Calculated properties

r2SCAN meta-GGA predicts that the (101) surface of Zn2GeSiP4 (space group I-4) (ending in Zn over P and Ge, from the bulk band edges) has an ionization energy of 4.9 eV. HSE06 hybrid DFT gives the (001) facet of KPO3NH3 (space group P21/c) (outermost layer K, subsurface O, from the bulk band edges) an ionization energy of 6.4 eV. HSE06 hybrid DFT predicts that the (001) facet of CuWO4 (space group P-1) (outermost layer O, subsurface Cu, from the bulk band edges) has an ionization energy of 7.6 eV. r²SCAN+rVV10 gives the (210) facet of Cd4BeSe5 (space group I-4) (outermost layer Se, subsurface Cd4BeSe3, from the bulk band edges) an ionization energy of 6.0 eV. r²SCAN+rVV10 gives the (101) facet of Cu2InAlTe4 (space group I-4) (outermost layer Cu, subsurface Te and Cu, from the bulk band edges) an ionization energy of 4.9 eV. HSE06 hybrid DFT gives the (102) surface of TbBi2O4Br (space group P4/mmm) (ending in O over O and Bi, from the bulk band edges) (remark: 4f levels left out) an ionization energy of 6.3 eV. HSE06 hybrid DFT gives the (10-11) surface of Ca6GaN5 (space group P63/mcm) (ending in CaN over Ca, from the bulk band edges) an ionization energy of 4.0 eV. HSE06 hybrid DFT gives the (10-2) facet of parawollastonite (CaSiO3) (space group P21/c) (outermost layer O (out of Ca2O), subsurface 2 Ca (out of Ca2O) and O, from the bulk band edges) an ionization energy of 6.8 eV. r²SCAN+rVV10 gives the (001) facet of MgCdSn2As4 (space group I-4) (outermost layer half a layer of As, subsurface CdSn, from the bulk band edges) an ionization energy of 5.2 eV. HSE06 hybrid DFT predicts that the (010) facet of Na2PtSe2 (space group Cmc21) (outermost layer Se, subsurface Na, from the bulk band edges) has an ionization energy of 5.3 eV. r²SCAN+rVV10 predicts that the (001) surface of RbFeS2 (space group Immm) (ending in Rb over S, from the bulk band edges) has an ionization energy of 4.1 eV. r2SCAN meta-GGA predicts that the (110) facet of Nd2NCl3 (space group Pbcn) (outermost layer half a layer of Cl, subsurface Cl, from the bulk band edges) (remark: 4f levels left out) has an ionization energy of 6.3 eV. HSE06 hybrid DFT gives the (110) facet of LiCrSi2O6 (space group P21/c) (outermost layer 2 O, subsurface 2 Cr, from the bulk band edges) an ionization energy of 8.1 eV. r2SCAN meta-GGA predicts that the (101) facet of La2Mn2O3Se2 (space group I4/mmm) (outermost layer MnO, subsurface La, from the bulk band edges) has an ionization energy of 3.2 eV. HSE06 hybrid DFT predicts that the (010) facet of BaPr2NiO5 (space group Immm) (outermost layer 2 O, subsurface BaPr2NiO, from the bulk band edges) (remark: 4f levels left out) has an ionization energy of 6.0 eV. r²SCAN+rVV10 predicts that the (001) surface of Sr2ZnBiP (space group P21/m) (ending in Sr over Bi, from the bulk band edges) has an ionization energy of 2.3 eV. HSE06 hybrid DFT gives the (011) facet of Ca2P2Se6 (space group P21/c) (outermost layer CaSe, subsurface Se, from the bulk band edges) an ionization energy of 6.1 eV. r²SCAN+rVV10 gives the (011) facet of BaAu2GeSe4 (space group I222) (outermost layer half a layer of Ba, subsurface Se, from the bulk band edges) an ionization energy of 3.7 eV. r²SCAN+rVV10 gives the (010) facet of Mg2CdSe3 (space group Cc) (outermost layer MgCdSe2, subsurface Mg2Se2, from the bulk band edges) an ionization energy of 6.5 eV. r2SCAN meta-GGA gives the (102) surface of beta-MoO3 (space group P21/c) (ending in O over MoO, from the bulk band edges) an ionization energy of 8.5 eV. In the lab, MoO3 (Pnma) shows an ionisation energy of 9.5 eV. HSE06 hybrid DFT gives the (0001) facet of NaBe4SbO7 (space group P63mc) (outermost layer Sb, subsurface 4 O, from the bulk band edges) an ionization energy of 6.8 eV. r²SCAN+rVV10 predicts that the (010) facet of Ba3Sn2O7 (space group Cmmm) (outermost layer O, subsurface Ba, from the bulk band edges) has an ionization energy of 3.8 eV. r²SCAN+rVV10 gives the (021) facet of Sr2HfS4 (space group Pbam) (outermost layer half a layer of S, subsurface half a layer of S and Sr, from the bulk band edges) an ionization energy of 5.3 eV. HSE06 hybrid DFT gives the (11-20) facet of Sr2BiIrO6 (space group R-3) (outermost layer O, subsurface O and O, from the bulk band edges) an ionization energy of 5.3 eV.